Calculated properties

[LDA] CuAu-ordered AlGaAs2, neutral gallium vacancy (V_{Ga}), 32-atom simulation cell (remark: doubtful: the moment doesn't fit the electron count, so bands are partly filled on this k-mesh): net spin moment of the cell = 1.694 μB, largest spin moment on one atom = 0.259 μB
[mBJ] AlGa5As6 [P2, monoclinic], germanium substituting for gallium (Ge_{Ga}) (site 2 of 3), site fraction 1/10: computed widest gap near the Fermi level = 0.835 eV, computed gap between filled and empty levels = 0.000 eV